* tetragonal CaAgF4(101) surface (#88), 9.9 Å thick layer: OFR2 (remark: doubtful: it includes the strain energy of another functional's geometry) surface energy γ 0.2 J/m²
* trigonal Pt7Cu2 (#162): MS2 (remark: doubtful: it includes the strain energy of another functional's geometry) heat of formation -0.1 eV/atom
* tetragonal TiAg5 (#123): DFT (r2SCAN) unit cell dimension a 2.890 Å, cell parameter along the c axis 12.31 Å, crystal density 9.482 g cm⁻³, mean nearest-neighbour distance 2.887 Å, mean interatomic distance between titanium and its 12 nearest neighbouring atoms 2.886 Å
* Ta5Mo3 (P4/mmm): BEEF-vdW density of electronic states g(E) within roughly 0.2 eV on either side of the Fermi level 0.920 states/eV per atom